Computed values

r2SCAN+D3(BJ) gives Ti3Sn2S5Se5 (space group P3m1) (at 2 GPa) a ΔV/V_0 of -5.058 %.
HSE predicts that tetragonal Zr4W (space group I4/m) has a mean density of states in a window of roughly ±0.2 eV centred on E_F of 0.921 states/eV per atom.
GGA-PBEsol predicts that Sn3SiGe4 (space group Amm2) (-0.5% biaxial strain in the (100) plane) has a frequency of the lowest Γ-point optical mode (negative values denote imaginary frequencies) of 37.48 1/cm.
vdW-DF2 predicts that tetragonal MgCdGe2As4 (space group I-4) has a frequency of the lowest Γ-point optical mode (negative values denote imaginary frequencies) of 52.82 1/cm.
SevenNet-l3i5 (machine-learned potential) predicts that tetragonal Hf3Nb5Ru4 (space group I4/mmm) has a volume of 17.8 Å^3/atom.
r²SCAN gives Ag2Cu2TiTe4 (space group I-42m) (remark: without LO-TO splitting) a top zone-centre optical mode of 274 1/cm.
r2SCAN+SOC gives HgMg3Se4 (space group Amm2) (remark: doubtful: it includes the strain energy of another functional's geometry) a ΔE_f of -1.16 eV atom⁻¹.
HSE12s predicts that rhombohedral HfNiSi4 (space group R-3m) (remark: doubtful: the average over energy may be far from the value at the Fermi level itself, and can even change the other way) has a mean density of states in a window of roughly ±0.2 eV centred on E_F of 0.275 states/eV per atom.